Calculated properties

Calculations on PbCd$_3$S$_2$Te$_2$ (Pm, No. 6) with GGA-PBEsol yield an energy of formation of -0.34 eV per atom.

Calculations on Pb$_3$Mg$_2$S$_3$Se$_2$ (Imm2, No. 44) (pressurized to 2 GPa) with HSE06 hybrid DFT yield a volume of 23.5 Å³ per atom.